zirconium tungsten nitride (ZrWN2) (space group P-6) / PET-MAD-S 1.6 (machine-learned potential) / bulk modulus 283 GPa
magnesium nickel oxide (MgNiO3) (space group R-3) / PET-OMAD-S (machine-learned potential) / bulk modulus 173 GPa